Calculated properties

NbFeIr6 (P-6m2, hexagonal) by PBEsol (remark: not the ground state) -> compression modulus 327 GPa
MgYZnGe2 (P3m1, trigonal) by PBEsol -> compression modulus 68 GPa
Cs2PbZn2Te4 (C2/m, monoclinic) by r2SCAN -> compression modulus 22 GPa
TaPt4 (I4/m) by PBEsol -> compression modulus 287 GPa
ordered Ta0.75Nb0.25W (Cmmm, orthorhombic) by PBEsol -> compression modulus 260 GPa
Ga2AlBN4 (P3m1, trigonal) by PBEsol -> compression modulus 214 GPa
CaRhSi (P4/nmm, tetragonal) by HSE06 -> compression modulus 68 GPa
CdHfN2 (R-3m, rhombohedral) by PBEsol -> compression modulus 196 GPa
Nb2MnRu (Fm-3m, cubic) by HSE12 -> compression modulus 252 GPa
Ba2TiPtO6 (Fm-3m, cubic) by LDA -> compression modulus 199 GPa
Sc2TiZnC (P4/mmm, tetragonal) by HSE06 -> compression modulus 118 GPa
MgRuCoSi (F-43m, cubic) by PBEsol -> compression modulus 196 GPa
HgZn2SSe2 (P3m1, trigonal) by PBEsol+D3 -> compression modulus 66 GPa
BaAu2SnSe4 (I222, orthorhombic) by PBEsol -> compression modulus 30 GPa
TiTaNi (Fmmm, orthorhombic) by EAM (force field) -> compression modulus 148 GPa
YTiRh2 (P4/mmm, tetragonal) by PBEsol -> compression modulus 152 GPa
Mg2SiTe4 (I-42m) by vdW-DF -> compression modulus 24 GPa
In2Si4O11 (P-1, triclinic) by MACE-MPA-0+D3(BJ) (machine-learned potential) -> compression modulus 75 GPa
LiPtH (P4/mmm) by HSE06 -> compression modulus 110 GPa
MgGa2Se2STe (P1) by PET-OMat-S (machine-learned potential) -> compression modulus 31 GPa
Sn5Ge4Si3 (P3m1, trigonal) by PET-OMat-S (machine-learned potential) -> compression modulus 48 GPa
Y2ScGa6 (P6/mmm, hexagonal) by PBEsol -> compression modulus 75 GPa
In3BN4 (P-43m, cubic) by HSE06 -> compression modulus 183 GPa
VMo (Fd-3m, cubic) by LDA -> compression modulus 252 GPa
InGaNBi (Pmn2_1, orthorhombic) by PET-OMat-S (machine-learned potential) -> compression modulus 57 GPa
ordered In0.5Al0.5Se (I4/mcm, tetragonal) by PET-OMAD-S (machine-learned potential) -> compression modulus 31 GPa
RuAg4 (R-3m) by MACE-MPA-0 (machine-learned potential) -> compression modulus 108 GPa
Ca2Ag (I4/mmm) by BLYP -> compression modulus 30 GPa
AuAg2In (I4/mmm, tetragonal) by PET-OMAD-S (machine-learned potential) -> compression modulus 103 GPa
ordered HgS0.8Te0.2 (R3m, rhombohedral) by Stillinger-Weber (force field) -> compression modulus 62 GPa
Zn2SbTe (Amm2) by MACE-MPA-0 (machine-learned potential) -> compression modulus 35 GPa
NbRuSi (I4mm, tetragonal) by PBEsol -> compression modulus 235 GPa